Calculated properties

[r2SCAN] Zn at the fcc Ir Σ9 (114)[1-10] symmetric tilt GB, substituting for Ir 3.0 Å from the boundary plane, one solute atom per 1.25 nm² (remark: this method missed its lab check): E_seg vs. substitutional solute in bulk Ir (E_seg < 0: segregation favored) = -0.27 eV